Simulation summary

An In atom (neighbours O at 2.17, 2.17, 2.17, 2.26, 2.28 and 2.32 Å; nearest metal Zn at 3.19 Å) in a-InGaZnO4 cooled at a rate of 270 × 10¹² K/s (defect-free quenched configuration #8) was studied in LAK ΔSCF on r2SCAN geometries (remark: not checked against measurements; a learned potential made the glass), where its ΔEB(In 3d) with respect to the pristine-film In average equals -0.02 eV.